WMoSn [I4/mmm], -0.5% biaxial strain in the (001) plane by r²SCAN => DOS near EF (about ±0.2 eV) 0.290 states/eV per atom, total energy per atom referenced to zero strain 1.056 meV atom⁻¹, mean in-plane stress (negative in compression) -1.737 GPa
W6TiTa [P4/mmm] by LDA (remark: doubtful) => DOS near EF (about ±0.2 eV) 0.547 states/eV per atom
AgLa2Si [Fm-3m] by optB88-vdW => DOS near EF (about ±0.2 eV) 0.980 states/eV per atom, ⟨vF⟩ 2.481 10⁵ m/s
Zn5Ag [P-62m] by r²SCAN => DOS near EF (about ±0.2 eV) 0.146 states/eV per atom, intraband plasma frequency ωp (isotropic average) 6.766 eV, basal-plane Drude plasma energy ħω_p 6.050 eV, c-axis unscreened plasma energy 8.008 eV, product of resistivity and electron mean free path, averaged over directions 14.72 10⁻¹⁶ Ω m², in-plane ρλ product 17.39 10⁻¹⁶ Ω m²
Ga3NiHf2 [R-3m] by PBEsol => DOS near EF (about ±0.2 eV) 0.770 states/eV per atom, arithmetic mean of the Voigt and Reuss shear moduli 83.33 GPa, Hill Young's modulus EH 210.2 GPa, elastic stiffness constant C11 250.8 GPa, elastic stiffness constant C12 85.20 GPa, elastic stiffness constant C13 91.70 GPa
PdGeSi [I4mm] by OFR2 => DOS near EF (about ±0.2 eV) 0.471 states/eV per atom, ⟨vF⟩ 8.137 10⁵ m/s
AgIn5 [P4/mmm] by HSE06 => DOS near EF (about ±0.2 eV) 0.406 states/eV per atom
Ga6LaSi [P4/mmm], cell parameters taken from LaGa6Al by HISS (remark: doubtful) => DOS near EF (about ±0.2 eV) 0.291 states/eV per atom